Simulation summary

r2SCAN+rVV10 gives the reaction La-O + H2O → La-OH + H-O of one molecule with one La-O bond in amorphous La2O3 (at one 2.45 Å bond picked for a low transition state, with the attacked La bonded to 6 O, and the leaving O to 4 La at angles of 91°, 102° and 152° to the bond, with the molecule beside it, before it reacts) (remark: a learned potential made the glass; other bonds change too) a distance from the attacked La to the leaving O of 2.54 Å, a distance from the attacked La to the molecule's O of 2.87 Å, a distance from the molecule's O to the transferred H of 1.01 Å and a distance from the leaving O to the transferred H of 1.68 Å.